We ran harmonic transition-state theory on RPBE//rev-vdW-DF2 on Cl loss from SiClI₂* to give SiI₂* and Cl* on the Si-terminated (210) facet of TiSi (axis convention b < c < a) (remark: a bond is so stretched that an adsorbate may be little more than its pieces; only an estimate, as no saddle converged) and found that its log₁₀(k_−1/s⁻¹), reverse step, per site with θ = 1 for each reacting adsorbate, T = 300 °C is 10.4.
When the reaction MoCp2* → Mo(Cp)* + (Cp)* on Si-terminated tetragonal MoSi2(112) is calculated with harmonic transition-state theory on rev-vdW-DF2 (remark: this method missed its lab check on barriers; the surface itself rearranges; the saddle is mainly another motion than the bond's breaking), the log₁₀(k_−1/s⁻¹), reverse step, per site with θ = 1 for each reacting adsorbate, T = 300 °C is -4.8.
We ran harmonic transition-state theory on r2SCAN+rVV10//rev-vdW-DF2 on BH₃* → BH₂* + H* on Mo(110) already carrying 23.2 × 10¹⁴ B adatoms/cm² (simulation cell of 1.12 nm² in the surface plane) (remark: the same calculation in rev-vdW-DF2 missed its lab check on clean surfaces' barriers; an adsorbed state may be short-lived) and found that its log₁₀(k_−1/s⁻¹), reverse step, per site with θ = 1 for each reacting adsorbate, T = 300 °C is 8.6.
We ran harmonic transition-state theory on r2SCAN+rVV10//rev-vdW-DF2 on the reaction TiCpCl2* → TiCl2* + (Cp)* on Al-terminated Al3Ti(110) (remark: the same calculation in rev-vdW-DF2 missed its lab check on barriers; DFT didn't follow the whole path; an earlier saddle may be higher) and found that its log₁₀(k_−1/s⁻¹), reverse step, per site with θ = 1 for each reacting adsorbate, T = 300 °C is 7.2.
We ran harmonic transition-state theory on rev-vdW-DF2 on the reaction Al(C2H5)(EtCp)* → Al(C2H5)* + (EtCp)* on Al/Co-terminated CoAl(110) (remark: this method missed its lab check on barriers; the saddle has no imaginary mode on a rigid slab) and found that its log₁₀(k_−1/s⁻¹), reverse step, per site with θ = 1 for each reacting adsorbate, T = 300 °C is 7.9.
We ran harmonic transition-state theory on RPBE//rev-vdW-DF2 on the reaction WHBr4* → WBr4* + H* on W(110) (remark: only an estimate, as no saddle converged; a reactant or product has no intact minimum) and found that its log₁₀(k_−1/s⁻¹), reverse step, per site with θ = 1 for each reacting adsorbate, T = 300 °C is 7.0.
We ran harmonic transition-state theory on optB88-vdW//rev-vdW-DF2 on the reaction Hf(N(CH3)2)3(NH2)* → Hf(N(CH3)2)2(NH2)* + N(CH3)2* on Hf/N-terminated HfN(100) (remark: the same calculation in rev-vdW-DF2 missed its lab check on barriers; the program warned about an electronic state) and found that its log₁₀(k_−1/s⁻¹), reverse step, per site with θ = 1 for each reacting adsorbate, T = 300 °C is 6.8.
We ran harmonic transition-state theory on optB88-vdW//rev-vdW-DF2 on the acac-release step BH₂OC(CH₃)(CHC(CH₃)(O))* ⟶ acac* + BH₂* at the Ir(211) surface (acac: acetylacetonate) (remark: the same calculation in rev-vdW-DF2 missed its lab check on barriers; the barrier may be far too high, as the path may not begin at the reactant's lowest pose; the saddle is mainly another motion than the bond's breaking; further bonds break past the saddle) and found that its log₁₀(k_−1/s⁻¹), reverse step, per site with θ = 1 for each reacting adsorbate, T = 300 °C is 4.4 and its log10 of the fraction of gas-phase collisions with the surface that lead to reaction at 300 °C is 0.0.
We ran harmonic transition-state theory on RPBE//rev-vdW-DF2 on acac loss from adsorbed SiI₂OC(CH₃)(CHC(CH₃)(O)), giving acac* + SiI₂*, on Ni/Si-terminated NiSi(111) (acac: acetylacetonate) (remark: the surface itself rearranges; a bond is so stretched that an adsorbate may be little more than its pieces) and found that its log₁₀(k_−1/s⁻¹), reverse step, per site with θ = 1 for each reacting adsorbate, T = 300 °C is 3.6.
When the reaction H2O* + O* → 2 OH* on N/Ti-terminated TiN(100) is calculated with harmonic transition-state theory on optB88-vdW//rev-vdW-DF2 (remark: the same calculation in rev-vdW-DF2 missed its lab check on barriers), the log₁₀(k_−1/s⁻¹), reverse step, per site with θ = 1 for each reacting adsorbate, T = 300 °C is 6.6.
We ran harmonic transition-state theory on optB88-vdW//rev-vdW-DF2 on the reaction Cu(iPr-amd)* → Cu* + iPr-amd* on Al-terminated θ-CuAl2(001) (iPr-amd: N,N'-diisopropylacetamidinate) (remark: the same calculation in rev-vdW-DF2 missed its lab check on barriers; the surface itself rearranges; the saddle has no imaginary mode on a rigid slab) and found that its log₁₀(k_−1/s⁻¹), reverse step, per site with θ = 1 for each reacting adsorbate, T = 300 °C is 6.3.
We ran harmonic transition-state theory on r2SCAN+rVV10//rev-vdW-DF2 on the elementary step BHF₂* + * → BF₂* + H* on Ru(0001) (remark: the same calculation in rev-vdW-DF2 missed its lab check on barriers) and found that its log₁₀(k_−1/s⁻¹), reverse step, per site with θ = 1 for each reacting adsorbate, T = 300 °C is 12.0 and its log10 of the fraction of gas-phase collisions with the surface that lead to reaction at 300 °C is 0.0.
We ran harmonic transition-state theory on rev-vdW-DF2 on cyclo[C(CH₃)(SiI₃)CHCHCHCH](ad) → CH3C5H4(ad) + SiI₃(ad) on PtSi(011) (Si-terminated, axes b < a < c) (remark: this method missed its lab check on barriers; a pose with a barely broken bond is lower) and found that its log₁₀(k_−1/s⁻¹), reverse step, per site with θ = 1 for each reacting adsorbate, T = 300 °C is -4.0.
When the AlH₃Br* + TiBr₃* ⟶ TiHBr₃* + AlH₂Br* step at the Al-terminated γ-TiAl (110) slab is calculated with harmonic transition-state theory on RPBE//rev-vdW-DF2 (remark: a bond is so stretched that an adsorbate may be little more than its pieces; further bonds break past the saddle), the log₁₀(k_−1/s⁻¹), reverse step, per site with θ = 1 for each reacting adsorbate, T = 300 °C is 9.9.
We ran harmonic transition-state theory on optB88-vdW//rev-vdW-DF2 on the fragmentation of adsorbed Ta(CH₃)₃Cl₂ into Ta(CH₃)₂Cl₂ and CH₃ adspecies on Al-terminated Al₃Ta(110) (remark: the same calculation in rev-vdW-DF2 missed its lab check on barriers; DFT didn't follow the whole path) and found that its log₁₀(k_−1/s⁻¹), reverse step, per site with θ = 1 for each reacting adsorbate, T = 300 °C is -6.4 and its log10 of the fraction of gas-phase collisions with the surface that lead to reaction at 300 °C is -4.1.
When the reaction Mo((CH3)3CNH)(NH2)* → Mo((CH3)3CNH)(NH)* + H* on Mo/N-terminated β-Mo2N(001) is calculated with harmonic transition-state theory on r2SCAN+rVV10//rev-vdW-DF2 (remark: the same calculation in rev-vdW-DF2 missed its lab check on barriers), the log₁₀(k_−1/s⁻¹), reverse step, per site with θ = 1 for each reacting adsorbate, T = 300 °C is 1.3.
When dissociation of adsorbed CH₃O into HCHO* and H* on Si-terminated NbSi₂(10-12) is calculated with harmonic transition-state theory on rev-vdW-DF2 (remark: this method missed its lab check on barriers; the surface itself rearranges), the log₁₀(k_−1/s⁻¹), reverse step, per site with θ = 1 for each reacting adsorbate, T = 300 °C is 2.2.
When the elementary step AlHCl₂* + * → AlCl₂* + H* on Cu(111) is calculated with harmonic transition-state theory on rev-vdW-DF2 (remark: this method missed its lab check on barriers), the log₁₀(k_−1/s⁻¹), reverse step, per site with θ = 1 for each reacting adsorbate, T = 300 °C is 11.5 and the log10 of the fraction of gas-phase collisions with the surface that lead to reaction at 300 °C is 0.0.
When the reaction CH3Br* → CH3* + Br* on Si-terminated C54-TiSi2(111) is calculated with harmonic transition-state theory on RPBE//rev-vdW-DF2, the log₁₀(k_−1/s⁻¹), reverse step, per site with θ = 1 for each reacting adsorbate, T = 300 °C is -3.6 and the log10 of the fraction of gas-phase collisions with the surface that lead to reaction at 300 °C is -10.7.
When Si₂H₆* → SiH₃SiH₂* + H* on Rh(111) already carrying 9.9 × 10¹⁴ Si adatoms/cm² (simulation cell of 1.01 nm² in the surface plane) is calculated with harmonic transition-state theory on RPBE//rev-vdW-DF2, the log₁₀(k_−1/s⁻¹), reverse step, per site with θ = 1 for each reacting adsorbate, T = 300 °C is 2.5 and the log10 of the fraction of gas-phase collisions with the surface that lead to reaction at 300 °C is -7.1.
We ran harmonic transition-state theory on r2SCAN+rVV10//rev-vdW-DF2 on the reaction RuO4* → RuO3* + O* on Al-terminated RuAl(100) precovered with 16.7 O per nm² (simulation cell of 1.07 nm² in the surface plane) (remark: the same calculation in rev-vdW-DF2 missed its lab check on clean surfaces' barriers; the surface itself rearranges; the layer rearranges into a lower form than its reference; an adsorbed state may be short-lived; the layer has a lower arrangement that the search missed; may include the slab's own magnetism; may be too fast, as any rise to the separated fragments isn't counted; a reactant or product has no intact minimum) and found that its log₁₀(k_−1/s⁻¹), reverse step, per site with θ = 1 for each reacting adsorbate, T = 300 °C is -11.0.
When the reaction ring-C6* → chain-C6* on Si-terminated CoSi2(111) (chain-C6: a chain of bare carbon atoms, ring-C6: a ring of bare carbon atoms) is calculated with harmonic transition-state theory on r2SCAN+rVV10//rev-vdW-DF2 (remark: the same calculation in rev-vdW-DF2 missed its lab check on barriers; the surface itself rearranges), the log10 kr (s⁻¹) for the reverse reaction at 300 °C is -4.0.
We ran harmonic transition-state theory on RPBE//rev-vdW-DF2 on the reaction SiCl3N(CH3)2* → SiCl2N(CH3)2* + Cl* on Si-terminated TaSi2(10-12) and found that its log₁₀(k_−1/s⁻¹), reverse step, per site with θ = 1 for each reacting adsorbate, T = 300 °C is -4.4 and its log10 of the fraction of gas-phase collisions with the surface that lead to reaction at 300 °C is -18.5.
We ran harmonic transition-state theory on optB88-vdW//rev-vdW-DF2 on AlHF* dissociation to AlF* + H* on the RhAl(110) surface exposing both Al and Rh (remark: the same calculation in rev-vdW-DF2 missed its lab check on barriers) and found that its log₁₀(k_−1/s⁻¹), reverse step, per site with θ = 1 for each reacting adsorbate, T = 300 °C is 11.9.
We ran harmonic transition-state theory on RPBE//rev-vdW-DF2 on SiF₃N(CH₃)₂(ads) → SiF₂N(CH₃)₂(ads) + F(ads) on Si-terminated tetragonal WSi₂(112) (remark: the saddle has no imaginary mode on a rigid slab) and found that its log₁₀(k_−1/s⁻¹), reverse step, per site with θ = 1 for each reacting adsorbate, T = 300 °C is -3.4 and its log10 of the fraction of gas-phase collisions with the surface that lead to reaction at 300 °C is -15.0.
When the decomposition of surface-bound CH to surface-bound carbon and hydrogen atoms on aluminum/scandium-terminated Al₃Sc(111) is calculated with harmonic transition-state theory on rev-vdW-DF2 (remark: this method missed its lab check on barriers; an adsorbed atom has sunk below the surface), the log₁₀(k_−1/s⁻¹), reverse step, per site with θ = 1 for each reacting adsorbate, T = 300 °C is -2.3.
We ran harmonic transition-state theory on optB88-vdW//rev-vdW-DF2 on the formation of AlCl* and NiCl* from NiCl₂* and Al* on the Al/Ni-terminated NiAl (110) facet (remark: the same calculation in rev-vdW-DF2 missed its lab check on barriers; a lower minimum than the products' lies just after the saddle) and found that its log₁₀(k_−1/s⁻¹), reverse step, per site with θ = 1 for each reacting adsorbate, T = 300 °C is 3.3.